We ran rev-vdW-DF2 on H transfer from adsorbed EtCpH to the Ru(10-11) surface to form adsorbed EtCp (EtCpH: 1-ethylcyclopentadiene) (remark: not checked against measurements) and found that its energy of reaction with all species adsorbed separately is -0.65 eV.
When the reaction [C5H14NSi]* + GaMe3 → Me* + [C5H14NSi]GaMe2* (GaMe3 = trimethylgallium) at a full inhibitor layer of (dimethylamino)trimethylsilane (bound by SiMe3(NMe2) → SiC5H14N* + ½ H2; 2.0 per nm²) on clean Mo(110) surface (cell footprint 1.54 nm²) is calculated with r²SCAN+rVV10 (remark: not checked against measurements), the adsorbed-product state energy with respect to the isolated reactants is 0.15 eV.
When the reaction O-H* + HfCp(NMe2)3 → O-Hf(C5H5)(NMe2)2* + HNMe2 (HfCp(NMe2)3 = (cyclopentadienyl)tris(dimethylamido)hafnium) at a full inhibitor layer of 1,3-dimethylimidazol-2-ylidene (bound by IMe + H* → C5H9N2*; 0.7 per nm²) on a-SiO$_2$ with a surface OH coverage of 4.1 per nm² (cell footprint 1.45 nm²) is calculated with optB88-vdW//r²SCAN+rVV10 (remark: not checked against measurements; one patch of a glass that a learned potential made; the slab has a lower form), the adsorbed-product state energy with respect to the isolated reactants is -2.34 eV.